Simulation summary

CHOH adsorbed on Co(0001); rev-vdW-DF2 (remark: some starts fell apart, so it may be short-lived); shortest C-Co distance (adsorbate C, surface Co): 1.95 Å; shortest H-Co distance (adsorbate H, surface Co): 1.63 Å; internal C-H bond length of the adsorbate: 1.23 Å; internal C-O bond length of the adsorbate: 1.37 Å; internal O-H bond length of the adsorbate: 0.98 Å